DFT results

Crystal  Symmetry  System  Method  E$_{form}$ [eV per atom]
monoclinic TiSiOF$_{6}$  P2$_{1}$, no. 4  -  r2SCAN+rVV10  -3.47
orthorhombic GeSi$_{2}$O$_{2}$  P222$_{1}$, no. 17  non-spin-polarized  r2SCAN  -1.75
triclinic Cu$_{2}$SeO$_{6}$  P$\bar{1}$, no. 2  -  r2SCAN+rVV10  -0.63
monoclinic Ni$_{5}$B$_{3}$  C2/m, no. 12  -  r2SCAN  -0.27
monoclinic TiAuZnSb  Cm, no. 8  -  r2SCAN+rVV10  -0.30
Al3Si4Sb3  Pm  no spin  r2SCAN+rVV10  -0.08
Lu3Fe2Si3  Cmcm  -  PBEsol  -0.76
orthorhombic SnNbO$_{3}$  Ima2, no. 46  -  r2SCAN+rVV10  -2.25
YbHgCl2  P-3m1  -  HSEsol  -1.80
orthorhombic Mn$_{2}$Ni  Pnma, no. 62  -  r2SCAN  -0.15
orthorhombic La$_{3}$BiO$_{6}$  Cmc2$_{1}$, no. 36  -  r2SCAN  -3.08
orthorhombic FeZrF$_{7}$  Fddd, no. 70  -  r2SCAN+U+rVV10  -3.40